Formula	Symmetry	Functional	Average Bader volume of C [Å³]	Average Bader volume of H [Å³]	Average Bader volume of O [Å³]	Average Bader volume of Se [Å³]	Average Bader volume of S [Å³]
C5H6O2S3Se	P2_1/c	r²SCAN+rVV10	9.0	5.8	17.9	34.0	17.9